{"formula": "bare (111)-oriented palladium surface", "case": "surface Pd atom (bonded to 9 Pd, and to C of the adsorbate; 0.1 Å above the adsorbate-free surface's top heavy atom) beside intact adsorbed acetylacetone (enol), at a coverage of 0.95/nm²", "xc": "r2SCAN ΔSCF on r2SCAN+rVV10 geometries", "remark": "its lab check passed, but had no case like this", "core-level Pd 3d5/2 binding energy (from the Fermi level, calibrated to one measured line) [eV]": 335.49, "core-level Pd 3d5/2 binding-energy shift (relative to the substrate's own line) [eV]": 0.40, "initial-state part of the Pd 3d5/2 shift (relative to the substrate's own line) [eV]": -0.08, "final-state (screening) part of the Pd 3d5/2 shift (relative to the substrate's own line) [eV]": 0.48}